Calculated properties

clean Si(100) (p(2×2), buckled dimers), one impact of a neutral 50 eV Ar atom, incident at 30° from the normal, on a line that passes 0.69 Å from Si at the top and 1.27 Å from Si 1.4 Å below the top, slab at 0 K, at the moment of the greatest force on the projectile by r²SCAN molecular dynamics (remark: one trajectory, not a mean) -> force acting on the projectile 60.3 eV/Å, internuclear distance between the projectile and the closest Si atom 1.41 angstrom, projectile depth below the topmost host atom (negative if above) -0.58 angstrom, projectile kinetic energy 25.79 eV